First-principles data

According to r2SCAN+U, CrInMgO4 (P4122) (at 600 K) has a lattice contribution to the thermal conductivity of 9.7 W/mK, a phonon thermal conductivity of the isotopically pure crystal of 9.7 W/mK, a lattice thermal conductivity including grain-boundary scattering (100 nm grains) of 4.8 W/mK, a lattice thermal diffusivity α_L of 2.9 mm²/s, a constant-volume volumetric heat capacity ρc_v of 3.32 MJ/(m³ K) and a heat-capacity-weighted relative anharmonic linewidth (% of phonon frequency) of 1.8.
At the r2SCAN+rVV10 level, ordered Y2Te0.5Se2.5 (C2/m) (at 600 K) shows a κ_L along a of 1.3 W/mK, a κ_L,b of 2.4 W/mK and a lattice thermal conductivity κ_l in the c direction of 1.0 W/mK.